First-principles data

the AlB2(10-12) (P6/mmm)/AlInP2(100) (P-4m2) [zincblende (110)] contact was studied in r2SCAN+rVV10 with HSE06 band edges (remark: this method failed a lab check: a barrier's change between two metals on one substrate), where its n-SBH equals 0.824 eV and its p-SBH equals 1.36 eV.
Within r2SCAN+rVV10 with HSE06 band edges, the HfC(100) (Fm-3m)/BaTiO3(100) (Amm2) contact (remark: this method failed a lab check: a barrier's change between two metals on one substrate) is found to have an n-SBH of 0.265 eV and a p-SBH of 3.25 eV.